DFT results

Within r2SCAN+rVV10, monoclinic TlGeAsO6 [No. 10] is found to have a density of 7.52 g/cm³, an energy above competing phases of 6 meV/atom and a cohesive energy of 4.36 eV/atom. Within r2SCAN+U, monoclinic Mo7Si16AsO48 [No. 3] is found to have a density of 3.83 g/cm³ and an energy above competing phases of 95 meV/atom.